When rhombohedral Mg2TiGeO6 in No. 146 ((0001)-plane biaxial strain: -3%) is calculated with LDA (remark: doubtful: the differences between the cells may be largely numerical noise or rounding), the mh* (harmonic average over directions) is 1.253 m₀.
We ran PBE on hexagonal CrFePt2P2 in No. 189 and found that its density is 11.04 g/cm³, its mean nearest-neighbour distance is 2.325 angstrom, its a-axis length is 6.293 angstrom, its cell parameter along the c axis is 7.366 angstrom and its average distance from the Pt site to its 12 nearest neighbors is 2.730 angstrom.
When monoclinic CuAsCl4 in No. 12 is calculated with PBE+D3(BJ) (remark: doubtful), the mh* (harmonic average over directions) is 2.139 m₀.
We ran PBE on hexagonal Sr3BAsO3 in No. 194 and found that its atomic volume is 20.0 Å³ per atom.